At the hybrid DFT (HSE06) level, Mn_Si in diamond cubic Si (charge +1, spin 1, about Td symmetry, nucleus: Mn with 4 Si at 2.48 to 2.49 Å, part of the defect and with the most spin) (remark: transition-metal guests' couplings missed their lab check; may be spin-contaminated; the orbital term is left out, and may be large) shows a ⁵⁵Mn isotropic hyperfine coupling constant of -44.3 MHz and an axial hyperfine constant b(⁵⁵Mn) (A∥ = A_iso + 2b) of 0.00 MHz.
According to hybrid DFT (HSE06), Mn_Si in 4H-SiC (No. 186) (4H polytype, charge -1, spin 2, on the quasi-cubic site of Si, about Cs symmetry, nucleus: Mn with 4 C at 2.01 to 2.04 Å, part of the defect and with the most spin) (remark: transition-metal guests' couplings missed their lab check; the orbital term is left out, and may be large) has a ⁵⁵Mn isotropic hyperfine coupling constant of -74.0 MHz and an axial hyperfine constant b(⁵⁵Mn) (A∥ = A_iso + 2b) of -20.4 MHz.
At the hybrid DFT (HSE06) level, Mn_Hf in baddeleyite-type HfO₂ (charge +1, spin 2, about C1 symmetry, nucleus: Mn with 6 O at 1.84 to 2.07 Å, part of the defect and with the most spin) (remark: transition-metal guests' couplings missed their lab check; the ground state is unsure; the orbital term is left out, and may be large) shows a ⁵⁵Mn isotropic hyperfine coupling constant of -95.7 MHz and an axial hyperfine constant b(⁵⁵Mn) (A∥ = A_iso + 2b) of 2.85 MHz.